Simulation summary

Cd3Mg3S4Se2 (space group P3m1, trigonal) / MACE-MPA-0 (machine-learned potential) / shear modulus (Hill average) 15.45 GPa / Young's modulus (Hill average) 41.86 GPa / elastic constant C11 70.44 GPa / elastic constant C12 42.63 GPa / elastic constant C13 31.85 GPa / elastic constant C33 77.39 GPa
ordered CdPbS1.5Te0.5 (space group R3m, rhombohedral) / r²SCAN / volume 32.7 Å³ per atom